Calculated properties

| crystal | case | method | remark | ⁶⁷Zn quadrupolar coupling constant C_Q [MHz] |
|---|---|---|---|---|
| amorphous InGaZnO4 of low density (5.53 g/cm³) | Zn atom (bonded to 4 O; 2.52 Å from the defect) at interstitial H (charge +1; as a hydroxyl; nearest metals Zn at 2.5 Å, In at 2.6 Å, In at 2.6 Å, In at 2.7 Å and Ga at 2.9 Å) | LAK on r2SCAN geometries | such values missed their lab check; a learned potential made the glass | -9.4 |